First-principles data

Crystal & Case & Method & Density of states within about 0.2 eV of the Fermi level [states/eV per atom] \\
\hline
RuCr$_{4}$ & film with its surfaces parallel to the (100) planes, film thickness ~10 Å, {210}-oriented with respect to the parent cubic axes, W in place of the outermost Cr & HSE06 & 0.603 \\